Simulation summary

When Ba2O6OsRb (P2_1/c) is calculated with r2SCAN meta-GGA, the rubidium electric field gradient (Vzz) is -3.62 ×10²¹ V/m², the asymmetry parameter of the electric field gradient at Rb is 0.86, the modulus of the rubidium nuclear quadrupole coupling e²Qq/h is 11.7 MHz, the highest ν_NQR(Rb) is 6.52 MHz, the barium electric field gradient (Vzz) is -9.86 ×10²¹ V/m² and the asymmetry parameter of the electric field gradient at Ba is 0.86. When C5H9Cl4FeN2 (P2_1) is calculated with r²SCAN+rVV10, the iron electric field gradient (Vzz) is 1.13 ×10²¹ V/m² and the asymmetry parameter of the electric field gradient at Fe is 0.31.